First-principles data

| Crystal | Symmetry | Method | Formation energy [eV/atom] |
|---|---|---|---|
| Th3NbInSn4 | Cmcm, no. 63 | PBEsol | -0.5 |
| RbFe2O4 | I-4, no. 82 | r²SCAN | -1.6 |